HSE06 gives LaCoNiGa5 (Imm2) a cell volume per atom of 16.8 Å^3/atom.

r2SCAN predicts that ZrReS4 (C2/m) (remark: doubtful: it includes the strain energy of another functional's geometry) has an E_form of -1.06 eV/atom.

LDA predicts that the (100) facet of Nb4W5 (I4/mmm) (thickness t = 4.8 Å) (remark: doubtful: it includes the strain energy of another functional's geometry) has a surface energy σ of 4.13 J/m2.

PBEsol gives ZrV7C4S4 (P-3m1) (middle pair) a density of electronic states g(E) within roughly 0.4 eV on either side of the Fermi level of 0.677 states/eV per atom and a pair binding energy (negative = bound) of 0.368 eV.

LDA predicts that a neutral indium vacancy defect (Vac_In) (site 2 of 2) in In3Ga2P5 (C2) (vs. pure elements, 30 atoms/cell) (remark: doubtful: it includes the strain energy of another functional's geometry) has a formation energy of 4.60 eV.

r2SCAN+D3(BJ)-ATM gives YTaN2O (Pnma) a cell volume per atom of 12.2 Å^3/atom.

r2SCAN gives a neutral bromine vacancy defect (Vac_Br) in CsMnBr3 (P63/mmc) (30-atom supercell) (remark: not the ground state) an average nearest-neighbor outward relaxation at the defect site of 0.310 Å and a maximum change in position of a host atom of 0.313 Å.

PBEsol gives Ti4MnRh3 (P4/mmm) a cell volume per atom of 14.0 Å^3/atom.

r2SCAN predicts that Ca3V2O8 (C2/m) has a cell volume per atom of 13.0 Å^3/atom.

PBEsol predicts that beryllium at the silicon position (Be_Si) (site 1 of 2) in SiO2 (P-1) (1 out of 12) has a total magnetic moment per cell of 2 μB and a largest local magnetic moment (spin contribution) of 0.354 μB.

MACE-MPA-0 (machine-learned potential) predicts that lead at the iron position (Pb_Fe) (next to 4 Fe and 4 Si) in Fe3Si (Fm-3m) (1 out of 24) has a ΔE_sub of 4.29 eV.

r2SCAN gives Pd2OCl2 (I41/amd) a reciprocal of the direction-averaged inverse hole effective mass of 1.692 mₑ.